Simulation summary

According to PBEsol, Al2 Ga2 Rh3 Ru1 Ta4 (Imm2, orthorhombic) (remark: doubtful: it relaxed to a cell whose proportions differ from the given one's by over 8%) has an E_f of -0.52 eV/atom.
At the r2SCAN level, Hg5 Se1 Te4 (Cm, monoclinic) shows an E_f of -0.20 eV/atom.